Simulation summary

Crystal  Case  Functional  Remark  Result
Ru(0001)-(2×2) with 0.25 ML of O in hcp sites  surface Ru atom (bonded to O and 9 Ru, and to O of the adsorbate; 1.1 Å below the adsorbate-free surface's top heavy atom; one of 2 alike) beside reacted N2O (split into N2 (on Ru) and O (on Ru)), at a coverage of 0.99/nm²  r²SCAN ΔSCF on r²SCAN+rVV10 geometries  other products may be lower  Fermi-referenced Ru 3d5/2 XPS binding energy calibrated to a single measured peak 280.29 eV; EB(Ru 3d5/2) − EB(substrate Ru 3d5/2) 0.29 eV; ΔBE_initial(Ru 3d5/2) vs. substrate peak 0.38 eV; Ru 3d5/2 final-state shift vs. the substrate line -0.09 eV
bare RuAl(110)  Ru atom (bonded to 4 O, and to 2 Al and 2 Ru of the surface) of intact adsorbed RuO4, coverage 1.00 per nm²  RPBE ΔSCF on r²SCAN+rVV10 geometries  its lab check passed, but had no case like this; partly dissociated, with a bond stretched by over 18%; its calibration, in a metal, may not carry over; at best metastable, as a reacted form is lower; less sure for a transition metal in a compound  Fermi-referenced Ru 3d5/2 XPS binding energy calibrated to a single measured peak 279.56 eV